## 3R-tungsten diselenide
RPA@r²SCAN results
energy relative to the 2H phase: 7.57 meV per atom

## 1T-MoTe2 in P-3m1
LDA results
remark: doubtful: it includes the strain energy of another functional's geometry
energy relative to the 2H phase: 179.3 meV per atom